First-principles data

α-quartz SiO2(0001) with a geminal silanol density of 9.7 nm⁻², etch step (*O)2SiF2 + HF(g) + MeOH(g) → (*O)SiF3 + *OH + CH3OH(g) (HF breaking the Si-O back bond, with MeOH as the proton's relay), in-plane cell area of 1.44 nm² | HSE06-D3(BJ)//r2SCAN+rVV10 with a ωB97M-V cluster correction (remark: not checked against measurements; a better way to the gas may need less) | desorption energy of the gaseous product: 0.47 eV
β-Si3N4(0001) (OH: 6.0 nm⁻², NH: 6.0 nm⁻²), etch step (*N)SiF3 + HF(g) → *NH + SiF4(g) (HF breaking the last Si-N back bond, with a neighbouring group of the surface as the proton's relay; once the site has reacted with 2 HF), in-plane cell area of 1.50 nm² | HSE06-D3(BJ)//r2SCAN+rVV10 with a CCSD(T) cluster correction (remark: not checked against measurements; a better way to the gas may need less; the surface is metastable, as it has a lower form) | desorption energy of the gaseous product: 0.37 eV